We ran MACE-MPA-0 (machine-learned potential) on WMoO4 [Cmmm] (remark: doubtful: it relaxed to a cell whose proportions differ from the given one's by over 8%) and found that its volume is 12.6 Å³ per atom.